Computed values

compound	system	theory	remark	result
bare Ru(0001)	reaction Ru(acac)3 → Ru(acac)2* + acac* (Ru(acac)3 = tris(acetylacetonato)ruthenium) at a full inhibitor layer of acetic acid (bound by AcOH → C2H3O2* + ½ H2; 7.6 per nm²), less one molecule per cell,, 1.57 nm² cell	r²SCAN+rVV10	not checked against measurements; a surface atom is drawn up, over an unknown barrier; from a constrained structure, not a true saddle	ΔE_TS (vs. separated reactants) 5.35 eV; transition-state energy relative to the adsorbed state 6.47 eV; increase in TS energy caused by the inhibitor, relative to the uninhibited surface, each at its best site 9.35 eV
clean rhodium (111) surface	reaction MoCl5 → MoCl4* + Cl* at a full inhibitor layer of aniline (bound by aniline → C6H6N* + ½ H2; 3.0 per nm²), less one molecule per cell,, 0.99 nm² of surface per supercell	r²SCAN+rVV10	other bonds change too; r2SCAN+rVV10's magnetism here may be an artefact; the inhibitors move aside, over an unknown barrier	Mo–Cl distance between the reacting atoms in the transition state 2.76 Å; Mo–Rh distance between the reacting atoms in the transition state 2.60 Å; Cl–Rh distance between the reacting atoms in the transition state 2.71 Å
TiN(111), with a full layer of O in the places of the next N, and H on one O in three, carrying the product of Ru(chd)(CO)3 → Ru(chd)(CO)2* + CO	reaction Ru(chd)(CO)2* + H2 → Ru(chd)(CO)2(H2) (which leaves the surface), 0.93 nm² cell, gas at 10 Pa	transition-state theory on rev-vdW-DF2//r²SCAN+rVV10	not checked against measurements	Arrhenius activation energy of the reaction from the adsorbed state at 250 °C 0.51 eV; log10 of the forward rate constant from the adsorbed state (s⁻¹) at 250 °C 6.8; log10 of the backward rate constant (s⁻¹) at 250 °C 8.3; Arrhenius-form activation energy for release of the gaseous product from the surface at 250 °C 0.56 eV; log10 k_des (k_des in s⁻¹) for the gaseous product at 250 °C 12.2; log10 of the fraction of impinging molecules that react at 250 °C -5.8
bare W(110)	reaction HfCl4 → HfCl3* + Cl* at a full inhibitor layer of 1-octanethiol (bound by OctSH → C8H17S* + ½ H2; 6.1 per nm²), 1.48 nm² cell	r²SCAN+rVV10	not checked against measurements	ΔE_rxn (separated reactants → adsorbed products) 2.38 eV
hydroxylated hexagonal La2O3(0001), with 10.0 OH per nm²	reaction C6H6N* + H* → aniline at a full inhibitor layer of aniline (bound by aniline + OH* → C6H6N* + H2O; 3.3 per nm²), 1.20 nm² cell	transition-state theory on rev-vdW-DF2//r²SCAN+rVV10	r2SCAN+rVV10 missed its lab check on layers' densities and losses; other bonds change too; the slab has a lower form; the surface has many forms, and lower ones may exist	Arrhenius-form activation energy for release of the gaseous product from the surface at 250 °C 0.71 eV; log10 k_des (k_des in s⁻¹) for the gaseous product at 250 °C 11.1
amorphous HfO2 surface bearing 6.7 OH groups per nm²	reaction OH* + Hhfac → hfac* + H2O (Hhfac = hexafluoroacetylacetone (enol)), 1.19 nm² supercell, gas pressure 10 Pa	transition-state theory on ωB97M-V//r²SCAN+rVV10	not checked against measurements; one patch of a glass that a learned potential made; other bonds change too	log10 k_des (k_des in s⁻¹) for the gaseous product at 250 °C 0.0
O-Ru(EtCp)*-modified a-TiO2 (4.1 OH per square nanometre), the chemisorbed product of O-H* + Ru(EtCp)(NC4H4) → O-Ru(EtCp)* + pyrrole	reaction Ru(EtCp)* + H2 → RuH* + EtCpH, 1.46 nm² of surface per supercell	optB88-vdW//r²SCAN+rVV10	not checked against measurements; from a constrained structure, not a true saddle; one patch of a glass that a learned potential made	transition-state energy relative to the adsorbed state 1.69 eV; ΔE_TS (vs. separated reactants) 1.50 eV
AlN(0001), with NH2 on three in four of the top Al atoms and NH3 on the rest, carrying the product of Ru(dmbd)(CO)3 → Ru(dmbd)(CO)2* + CO	H2 adsorbed, 1.00 nm² of surface per supercell	optB88-vdW//r²SCAN+rVV10	not checked against measurements; the polar slab has an unscreened field; the precursor's own reaction is doubtful	non-dissociative adsorption energy (negative if bound) -0.12 eV
bare C54-TiSi2(001)	reaction Hf(MeCp)2Me2 → C14H19Hf* + H* (by C-H scission; Hf(MeCp)2Me2 = dimethylbis(methylcyclopentadienyl)hafnium), 1.57 nm² cell, gas at 10 Pa	transition-state theory on rev-vdW-DF2//r²SCAN+rVV10	this method missed its lab check on sticking probabilities; includes a rearrangement of the surface; the slab has a lower form	Arrhenius activation energy of the reaction from the adsorbed state at 250 °C 0.60 eV; log10 of the forward rate constant from the adsorbed state (s⁻¹) at 250 °C 5.8
amorphous Al2O3 surface bearing 7.2 OH groups per nm²	reaction O-H* + WCl5 → O-WCl4* + HCl at a full inhibitor layer of acetylacetone (enol) (bound by Hacac + OH* → C5H7O2* + H2O; 3.6 per nm²), less one molecule per cell,, 1.11 nm² supercell, gas pressure 10 Pa	transition-state theory on optB88-vdW//r²SCAN+rVV10	not checked against measurements; a product has no bond to the surface, and might desorb; a surface atom is drawn up, over an unknown barrier; from a constrained structure, not a true saddle; one patch of a glass that a learned potential made; the slab has a lower form; the top may be a constrained point on the way into the layer; with estimated vibrations	log10 of the backward rate constant (s⁻¹) at 400 °C 4.3
amorphous SiO2 with 4.1 OH per nm²	reaction O-H* + Hf(NMe2)4 → O-Hf(NMe2)3* + HNMe2 (Hf(NMe2)4 = tetrakis(dimethylamido)hafnium) at a full inhibitor layer of (dimethylamino)dimethyl(octyl)silane (bound by SiMe2(nOct)(NMe2) + H* → SiC10H23* + C2H7N; 2.8 per nm²), 1.45 nm² cell	optB88-vdW//r²SCAN+rVV10	not checked against measurements; a higher saddle may lie on the way; an unconfirmed saddle; one patch of a glass that a learned potential made; the slab has a lower form	ΔE_TS (vs. separated reactants) 1.44 eV; transition-state energy relative to the adsorbed state 2.76 eV
Si0.5Ge0.5(100), with OH on each dimer's Si and H on its Ge, on alternate sides of the row	reaction HfCl4 → HfCl3* + Cl* (opening one of the surface's Si-Si bonds), 1.22 nm² cell, gas at 10 Pa	transition-state theory on HSE06-D3(BJ)//r²SCAN+rVV10	r2SCAN+rVV10 missed its lab check on sticking probabilities; a lower path may exist; one random arrangement of the alloy; with estimated vibrations	log10 of the forward rate constant from the adsorbed state (s⁻¹) at 250 °C -13.4
amorphous InGaZnO4 surface bearing 6.9 OH groups per nm²	reaction O-H* + HfCp(NMe2)3 → O-Hf(C5H5)(NMe2)2* + HNMe2 (HfCp(NMe2)3 = (cyclopentadienyl)tris(dimethylamido)hafnium), 1.16 nm² supercell, gas pressure 10 Pa	transition-state theory on HSE06-D3(BJ)//r²SCAN+rVV10	r2SCAN+rVV10 missed its lab check on sticking probabilities; a lower path may exist; one patch of a glass that a learned potential made; the slab has a lower form; with estimated vibrations	log10 of the forward rate constant from the adsorbed state (s⁻¹) at 250 °C 3.3
bare Cu(111)	reaction CoCp(CO)2 → Co(C5H5)(CO)* + CO* (CoCp(CO)2 = dicarbonyl(cyclopentadienyl)cobalt) at a full inhibitor layer of acetylacetone (enol) (bound by Hacac → C5H7O2* + ½ H2; 2.7 per nm²), 1.48 nm² cell	rev-vdW-DF2//r²SCAN+rVV10	not checked against measurements; the inhibitors move aside, over an unknown barrier	ΔE_rxn (separated reactants → adsorbed products) -0.34 eV
hydroxylated (-111) surface of monoclinic ZrO2, with 4.5 bridging OH groups per nm²	reaction Ru(acac)2(CO)2 → Ru(acac)2(CO)* + CO (Ru(acac)2(CO)2 = bis(acetylacetonato)dicarbonylruthenium), 1.33 nm² supercell, gas pressure 10 Pa	transition-state theory on HSE06-D3(BJ)//r²SCAN+rVV10	r2SCAN+rVV10 missed its lab check on sticking probabilities; crowded by its periodic images; includes a rearrangement of the surface; the adsorbed molecule has a nearly broken bond; with estimated vibrations	log10 of the forward rate constant from the adsorbed state (s⁻¹) at 250 °C -11.5
Cl/NH-terminated β-Si3N4(0001) (6.0 Cl nm⁻², 6.0 NH nm⁻²)	reaction N-H* + HfCl4 → N-HfCl3* + HCl, 1.50 nm² supercell, gas pressure 10 Pa	transition-state theory on optB88-vdW//r²SCAN+rVV10	r2SCAN+rVV10 missed its lab check on sticking probabilities; a lower path may exist; with estimated vibrations	log10 of the net rate per site in s⁻¹ at 150 °C, ignoring competing reactions -38.6; log10 of the net rate per site in s⁻¹ at 250 °C, ignoring competing reactions -31.3; log10 of the net rate per site in s⁻¹ at 350 °C, ignoring competing reactions -26.4; log10 of the net rate per site in s⁻¹ at 450 °C, ignoring competing reactions -22.7
OH-terminated wurtzite ZnO(0001) with a bridging hydroxyl density of 5.6 nm⁻²	tricarbonyl(2,3-dimethylbutadiene)ruthenium adsorbed, 1.08 nm² of surface per supercell	transition-state theory on rev-vdW-DF2//r²SCAN+rVV10	not checked against measurements; a lower, reacted state exists; the polar slab has an unscreened field	common logarithm of k_des in s⁻¹ for the molecularly adsorbed species leaving intact at 150 °C 11.9
clean cobalt (0001) surface	trimethoxy(propyl)silane adsorbed, 1.47 nm² of surface per supercell	r²SCAN+rVV10	-	closest O···Co contact, O of the molecule to Co of the surface 2.17 Å; net molecular charge in the adsorbed state (Bader partitioning) -0.06 e
Cu2O(100) bearing 5.6 bridging OH per nm², as a model of copper's native oxide, with the product of WF6 reacting at O-H* to give O-WF5* and HF	reaction WF5* + H2 → WHF4* + HF, 1.43 nm² supercell, gas pressure 10 Pa	transition-state theory on rev-vdW-DF2//r²SCAN+rVV10	not checked against measurements; the path was followed in a higher electronic state	log10 of the net rate per site in s⁻¹ at 150 °C, ignoring competing reactions -16.5; log10 of the net rate per site in s⁻¹ at 250 °C, ignoring competing reactions -12.9; log10 of the net rate per site in s⁻¹ at 350 °C, ignoring competing reactions -10.5; log10 of the net rate per site in s⁻¹ at 450 °C, ignoring competing reactions -8.8
amorphous MoO3 slab with a surface OH density of 4.1 per nm², modeling the native oxide on molybdenum	reaction Hf(NMe2)4 → Hf(NMe2)3* + NMe2* (Hf(NMe2)4 = tetrakis(dimethylamido)hafnium) at a full inhibitor layer of 3-hexyne (bound by hexyne + H* → C6H11*; 2.7 per nm²), less one molecule per cell,, 1.46 nm² supercell, gas pressure 10 Pa	transition-state theory on optB88-vdW//r²SCAN+rVV10	not checked against measurements; a surface atom is drawn up, over an unknown barrier; from a constrained structure, not a true saddle; one patch of a glass that a learned potential made; the product can fall back, so it assumes a further step that takes 1 s; with estimated vibrations	log10 of the net rate per site in s⁻¹ at 150 °C, ignoring competing reactions 4.1; log10 of the net rate per site in s⁻¹ at 250 °C, ignoring competing reactions 1.4; log10 of the net rate per site in s⁻¹ at 350 °C, ignoring competing reactions -1.4
CoSi2(111) (bare, Si-Co-Si termination)	tetrakis(dimethylamido)hafnium adsorbed on a full inhibitor layer of aniline (bound by aniline → C6H6N* + H*; 3.6 per nm²), less one molecule per cell,, 1.10 nm² supercell, gas pressure 10 Pa	transition-state theory on optB88-vdW//r²SCAN+rVV10	not checked against measurements; with estimated vibrations	log10 of the equilibrium site occupancy (fraction of sites) by the intact molecule at 250 °C, neglecting reactions -4.4
Cu2O(100) with 5.6 bridging OH per nm² (a model of copper's native oxide) versus amorphous Si3N4 with 4.3 NH2 and 4.3 NH per nm²	initial uptake of bis(acetylacetonato)dioxomolybdenum with no inhibitor, precursor at 10 Pa	transition-state theory on HSE06-D3(BJ)//r²SCAN+rVV10 (no better than guessing on published processes)	r2SCAN+rVV10 missed its lab check on sticking probabilities; first steps on ideal surfaces, not a film's selectivity; one patch of a glass that a learned potential made; the slab has a lower form; this approach missed its lab check on selectivity; uptake on Si3N4 may be too low; uptake on oxidised Cu may be too high	log₁₀(r(oxidised Cu)/r(Si3N4)), T = 150 °C 0.0; log₁₀(r(oxidised Cu)/r(Si3N4)), T = 250 °C 0.4; log₁₀(r(oxidised Cu)/r(Si3N4)), T = 350 °C 1.0
native oxide of tungsten, modeled as amorphous WO3 with 4.1 OH per nm²	reaction O-H* + Hf(NMe2)4 → O-Hf(NMe2)3* + HNMe2 (Hf(NMe2)4 = tetrakis(dimethylamido)hafnium) at a full inhibitor layer of butylphosphonic acid (bound by BuPO3H2 + OH* → PC4H10O3* + H2O; 1.4 per nm²), less one molecule per cell,, 1.46 nm² of surface per supercell	HSE06-D3(BJ)//r²SCAN+rVV10	not checked against measurements; from a constrained structure, not a true saddle; its electronic state is in doubt; may be too low, as electrons probably enter the slab's coarsely sampled conduction band; one patch of a glass that a learned potential made; the true top may be higher	ΔE_TS (vs. separated reactants) -0.51 eV; increase in TS energy caused by the inhibitor, relative to the uninhibited surface, each at its best site 0.74 eV
disordered RuO2 adlayer on Ru(0001) with surface OH coverage of 3.8 per nm² (model of native RuOx on Ru)	reaction AlMe3 → C3H8Al* + H* (by C-H scission; AlMe3 = trimethylaluminium), 1.57 nm² of surface per supercell	r²SCAN+rVV10	this method missed its lab check on barriers; a structure isn't fully relaxed; one patch of a glass that a learned potential made; other bonds change too; the reference surface relaxed to a lower form	ΔE_TS (vs. separated reactants) -1.07 eV; largest local barrier along the path, from an on-path minimum 1.70 eV
pristine (100) surface of TiC	reaction Hf(NMe2)4 → Hf(NMe2)3* + NMe2* (Hf(NMe2)4 = tetrakis(dimethylamido)hafnium), 1.21 nm² of surface per supercell	r²SCAN+rVV10	crowded by its periodic images	d_TS(Hf–N) of the bond cleaved in the reaction 3.39 Å; lower bound for the imaginary normal-mode frequency of the first-order saddle point 396 cm⁻¹; ZPE contribution to the energy of the transition state measured from the separated reactants 0.08 eV